## CHCO_ads on molybdenum (321)
optB88-vdW//rev-vdW-DF2 results
remark: the same calculation in rev-vdW-DF2 missed its lab check
formation energy relative to CH4(g), H2O(g) and H2(g): 1.00 eV

## CH2 adsorbed on CH3-precovered Ru(0001) with 6.9 CH3 per nm², surface cell area 1.02 nm²
RPBE//rev-vdW-DF2 results
remark: the same calculation in rev-vdW-DF2 missed its lab check on clean surfaces
energy of formation from CH4(g) and H2(g): 1.71 eV
ΔE_ads relative to the clean surface (positive = weaker adsorption): 0.77 eV

## N on O's site in amorphous InGaZnO4 (cooled at 270 K/ps), at an O site originally bonded to Zn at 2.00 Å, Zn at 2.00 Å, In at 2.09 Å, Ga at 2.26 Å, Fermi level at the conduction band minimum, against ½N2 and ½O2
DD-PBE0 results
remark: a learned potential made the glass; not checked against measurements, and a related check on crystals missed; one site in one model
E_form, charge state -1: 3.48 eV